Simulation summary

Formula, Functional, "q_W (Hirshfeld, product 1) [e]", r(H-H) for the newly formed bond in product 2 [angstrom], "Mayer BO (new H-H bond, product 2)"
gas-phase abstraction W((CH3)3CN)2(N(CH3)2)2 + H → W(CH3C(CH2)(CH3)N)((CH3)3CN)(N(CH3)2)2 + H2, ωB97X-D3(BJ), 0.65, 0.76, 1.00